Crystal, Space group, Method, Remark, Mixing energy relative to Sc2Si2O7 and Sc2Ge2O7 in the Fd-3m structure [meV per atom]
rhombohedral ordered Sc2Si0.5Ge1.5O7, "R-3m, no. 166", r²SCAN, doubtful: the cell and its end members may not have kept one structure, 1.609